Computed values

We ran r²SCAN on SrCu4Al8 in I4/mmm and found that its V/N is 15.5 Å³ per atom.

When Sn$_{4}$CuNi$_{2}$ in R$\bar{3}$m, No. 166 is calculated with r²SCAN, the formation energy is -0.12 eV/atom.

We ran r2SCAN shifted to the HSE06 gap on RbTl$_{3}$Se$_{2}$O$_{8}$ in P$\bar{3}$m1, No. 164 and found that its n(0) is 1.87, its clamped-ion dielectric permittivity ε(∞) is 3.49, its refractive index n (λ = 589 nm) is 1.91, its Δn (long-wavelength limit) is 0.028, its birefringence value (Δn) at λ = 589 nm is 0.032 and its Abbe value is 29.

When NbTiP$_{2}$ in P$\bar{3}$m1, No. 164 is calculated with r²SCAN, the main component V$_{zz}$ of the EFG tensor at Ti is -3.83 ×10²¹ V/m², the EFG asymmetry parameter η at the Ti site is 0.00, the magnitude of C$_{Q}$(Ti) is 22.9 MHz, the highest-frequency Ti NQR line is 4.91 MHz, the main component V$_{zz}$ of the EFG tensor at Nb is -8.53 ×10²¹ V/m² and the EFG asymmetry parameter η at the Nb site is 0.00.

We ran r²SCAN on Y2Ag2In3 in C2/m and found that its width of the energy range where the principal components of Re ε differ in sign is 0.00 eV and its mean imaginary dielectric constant ε₂ due to interband transitions at wavelengths of 800 to 2500 nm is 40.

We ran r²SCAN on Sc$_{2}$As in P$\bar{6}$2m, No. 189 and found that its λ$_{dip}$ (reflectance) is 490 nm and its reflectance at the dip is 32 %.

We ran r²SCAN on ordered Y$_{4}$Sn$_{0.5}$Ge$_{2.5}$ in I$\bar{4}$, No. 82 and found that its 4d orbital population per Y atom (occupied states) is 2.0, its barycentre of the filled part of the Y 4d band referenced to the Fermi energy is -2.35 eV, its 5s orbital population per Sn atom (occupied states) is 1.3, its barycentre of the filled part of the Sn 5s band referenced to the Fermi energy is -7.60 eV, its 5p orbital population per Sn atom (occupied states) is 3.2 and its barycentre of the filled part of the Sn 5p band referenced to the Fermi energy is -2.14 eV.

We ran r²SCAN on Nb$_{3}$AsN in Cmcm, No. 63 and found that its Im ε$_{inter}$ at ħω = 0.5 eV is 108, its Im ε$_{inter}$ at ħω = 0.75 eV is 56, its Im ε$_{inter}$ at ħω = 1 eV is 52, its Im ε$_{inter}$ at ħω = 1.25 eV is 39, its Im ε$_{inter}$ at ħω = 1.5 eV is 30 and its Im ε$_{inter}$ at ħω = 2 eV is 21.

We ran r²SCAN on Zn$_{4}$Au$_{2}$Ca in P4$_{2}$/mnm, No. 136 and found that its bare Drude plasma energy is 5.93 eV, its smallest eigenvalue of the unscreened plasma frequency tensor is 5.79 eV, its energy of the lowest plasmon mode is 11.05 eV, its Q$_{LSP}$ (−ε′/ε″) at 633 nm is 0.54, its solar absorptance of an opaque sample is 29 % and its visible light transmittance of a 10 nm film is 22 %.

We ran r²SCAN on Pd$_{4}$FeV in Pmmm, No. 47 and found that its d$_{NN}$(Fe–Pd) is 2.68 Å and its d$_{NN}$(V–Pd) is 2.68 Å.

We ran r2SCAN+U on InFeLa$_{2}$O$_{6}$ in P2$_{1}$/c, No. 14 and found that its E$_{hull}$ is 24 meV/atom and its mass density is 6.85 g/cm3.

We ran r²SCAN on LaSr$_{3}$Si$_{8}$ in P$\bar{4}$m2, No. 115 and found that its Im ε$_{inter}$ at ħω = 3 eV is 11 and its Im ε$_{inter}$ at ħω = 5 eV is 8.2.

We ran r2SCAN+rVV10 shifted to the HSE06 gap on Li3TeI in P21/m and found that its direct absorption edge (α = 1 μm⁻¹) is 4.16 eV, its computed E$_{onset}$ − E$_{g}$ is 0.53 eV, its direct absorption edge (α = 10 μm⁻¹) is 4.69 eV, its coefficient of direct absorption for 589 nm light is 0.00 per μm and its ideal PCE at 0.5 μm absorber thickness (direct transitions only) is 0.0 %.

When GaInScCa in P4mm, No. 99 is calculated with r²SCAN, the intensity reflection coefficient at 450 nm is 55 %, the intensity reflection coefficient at 550 nm is 59 %, the intensity reflection coefficient at 633 nm is 56 % and the intensity reflection coefficient at 650 nm is 56 %.

When sodium hexachloroplumbate in R$\bar{3}$, No. 148 is calculated with r2SCAN+rVV10, the electron density-of-states effective mass is 1.6 mₑ, the N$_{c}$ at room temperature is 5e+19 per cm³, the energy of the next conduction band above the lowest one is 4.70 eV, the effective hole mass is 2.8 mₑ, the m$_{dh}$* is 5.8 mₑ and the hole effective density of states (Nv) at room temperature is 3.5e+20 per cm³.

We ran r²SCAN on CsBiTeO6 in P312 and found that its computed VBM–CBM gap is 2.09 eV.